* TaTiIr10 (Pmmm): DFT-r2SCAN longest distance from Ti to its first shell of neighbours 2.752 Å
* TaTiCo6 (Pmm2), (001) plane strained biaxially by +1%: DFT-PBEsol longest distance from Ti to its first shell of neighbours 2.606 Å, strain normal to the (001) plane -0.974 %
* Ti6CSe2 (C2/m), (001) plane strained biaxially by -1.2%: DFT-r2SCAN longest distance from Ti to its first shell of neighbours 2.668 Å, strain normal to the (001) plane 1.092 %
* Ti5VAg8 (Cmmm), (001) plane strained biaxially by -2.4%: DFT-PBEsol (remark: not the ground state) longest distance from Ti to its first shell of neighbours 3.260 Å, strain normal to the (001) plane 1.432 %
* Ti3Rh2Cu2Al (Pmm2), (001) plane strained biaxially by +0.8%: DFT-r2SCAN longest distance from Ti to its first shell of neighbours 3.120 Å, strain normal to the (001) plane -1.192 %
* Ti2V2CN3 (Cmmm), uniaxial strain ε = +1.2% along [001]: DFT-r2SCAN longest distance from Ti to its first shell of neighbours 2.106 Å, mean transverse strain -0.260 %
* TiNbRu2Co2 (Imm2): DFT-r2SCAN longest distance from Ti to its first shell of neighbours 3.009 Å
* Co5CuTi6 (Cmmm), -1% biaxial strain in the (100) plane: DFT-PBEsol longest distance from Ti to its first shell of neighbours 2.578 Å, strain normal to the (100) plane 1.153 %
* Cu3AgTiTe4 (I222): DFT-r2SCAN longest distance from Ti to its first shell of neighbours 3.118 Å
* ramsdellite TiO2, uniaxial strain ε = +3% along [010]: DFT-HSE06 longest distance from Ti to its first shell of neighbours 2.031 Å, mean transverse strain -0.642 %
* ordered Hf0.75Ti0.25O2 (Pmmm), P = 4.5 GPa: DFT-r2SCAN longest distance from Ti to its first shell of neighbours 2.124 Å, change in volume -1.569 %
* ordered Hf0.5Zr0.25Ti0.25O2 (Pm), uniaxial strain ε = +1% along [001]: DFT-PBEsol longest distance from Ti to its first shell of neighbours 2.009 Å, mean transverse strain -0.419 %
* ZrTi6C2N5 (Cm), uniaxial strain ε = -1% along [010]: DFT-r2SCAN longest distance from Ti to its first shell of neighbours 2.270 Å, mean transverse strain 0.209 %
* MgTiCdGa (Pmmm), -1% biaxial strain in the (010) plane: DFT-r2SCAN longest distance from Ti to its first shell of neighbours 2.982 Å, strain normal to the (010) plane 0.770 %
* Ba3ZrTi2O9 (Amm2), (001) plane strained biaxially by +0.5%: DFT-PBEsol longest distance from Ti to its first shell of neighbours 2.042 Å, strain normal to the (001) plane -0.313 %
* TiNi3 (Pmmn), P = 5 GPa: DFT-r2SCAN longest distance from Ti to its first shell of neighbours 2.565 Å, change in volume -2.269 %
* B19 TiPd (Pmma), uniaxial strain ε = -0.5% along [001]: DFT-r2SCAN longest distance from Ti to its first shell of neighbours 3.025 Å, mean transverse strain 0.157 %
* TiVGe4 (F222): DFT-r2SCAN longest distance from Ti to its first shell of neighbours 2.849 Å
* TiVN2 (C2/m), +1.5% uniaxial strain along [001]: DFT-r2SCAN longest distance from Ti to its first shell of neighbours 2.169 Å, mean transverse strain -0.359 %
* HfTi2Se6 (C2/m), (001) plane strained biaxially by -1.6%: DFT-r2SCAN longest distance from Ti to its first shell of neighbours 2.592 Å, strain normal to the (001) plane 2.069 %
* TiVPtS6 (Cm), -3% biaxial strain in the (010) plane: r2SCAN+D3(BJ) longest distance from Ti to its first shell of neighbours 2.476 Å, strain normal to the (010) plane 1.016 %
* TiSn3S4Se4 (Pm), uniaxial strain ε = -3% along [010]: r2SCAN+rVV10 longest distance from Ti to its first shell of neighbours 2.637 Å, mean transverse strain 0.868 %
* Ti2N2S (Cmc21), uniaxial strain ε = +1% along [001]: DFT-r2SCAN longest distance from Ti to its first shell of neighbours 1.911 Å, mean transverse strain -0.230 %
* TiCu2 (Cmcm), uniaxial strain ε = +0.75% along [001]: DFT-r2SCAN longest distance from Ti to its first shell of neighbours 2.934 Å, mean transverse strain -0.176 %
* Al2TiO5 (Pnnm), (010) plane strained biaxially by +2%: DFT-HSE06 longest distance from Ti to its first shell of neighbours 1.825 Å, strain normal to the (010) plane -1.580 %
* Ti3Se4 (C2/m), +0.75% uniaxial strain along [001]: DFT-PBEsol longest distance from Ti to its first shell of neighbours 2.729 Å, mean transverse strain -0.288 %
* TiSnS2Se2 (C2/m), (100) plane strained biaxially by +1.6%: r2SCAN+rVV10 longest distance from Ti to its first shell of neighbours 2.578 Å, strain normal to the (100) plane -1.962 %
* Ti10ON (P-1), +2% uniaxial strain along [001]: DFT-r2SCAN longest distance from Ti to its first shell of neighbours 2.113 Å, mean transverse strain -0.594 %
* TiRuNi3Al3 (Amm2), -1.6% uniaxial strain along [100]: DFT-r2SCAN longest distance from Ti to its first shell of neighbours 2.963 Å, mean transverse strain 0.470 %
* TiCu3Al8 (C222), P = 3 GPa: DFT-r2SCAN longest distance from Ti to its first shell of neighbours 2.614 Å, change in volume -2.925 %
* Ti2P2O9 (P21/c), uniaxial strain ε = +0.8% along [010]: DFT-HSE06 longest distance from Ti to its first shell of neighbours 1.973 Å
* inverse spinel Mg2TiO4 (Imma), (001) plane strained biaxially by +1.5%: DFT-PBEsol longest distance from Ti to its first shell of neighbours 2.013 Å, strain normal to the (001) plane -1.761 %